Simulation summary

We ran GGA-PBE on BeTiCTe (11-20) (space group R3m, #160) (6.7 Å thick layer) (remark: doubtful: the cells may differ in a second way, such as a distortion that only some of them made, so their differences needn't come from the stated change) and found that its electron affinity is 3.8 eV. When Te-site Bi (next to 1 Ag, 1 Al and 2 Cd) in AgCd2AlTe4 (silver cadmium aluminum telluride) (space group Pmm2, #25) (1 out of 16) is calculated with rev-vdW-DF2 (remark: doubtful), the mean density of states in a window of roughly ±0.4 eV centred on E_F is 0.134 states/eV per atom.